| formula | space group | system | method | result |
|---|---|---|---|---|
| Ca3 Co16 O32 Sn1 | R3m, rhombohedral | - | r2SCAN+U | ρ_calc 4.85 g/cm³; decomposition energy (negative if stable) 82 meV/atom |
| Mg7In4 | C2/m | - | r2SCAN meta-GGA | ρ_calc 4.21 g/cm³; decomposition energy (negative if stable) 16 meV/atom; E_coh per atom 2.08 eV per atom; total density of states (TDOS) at EF 0.37 per eV per atom |
| Pd13 Rh2 | P3̄m1, trigonal | - | DFT (PBEsol) | ρ_calc 12.22 g/cm³; decomposition energy (negative if stable) 8 meV/atom; total density of states (TDOS) at EF 2.09 per eV per atom |
| Ru1 Y2 | Pnma, orthorhombic | no spin | r2SCAN meta-GGA | ρ_calc 6.41 g/cm³; E_coh per atom 5.13 eV per atom; total density of states (TDOS) at EF 0.39 per eV per atom |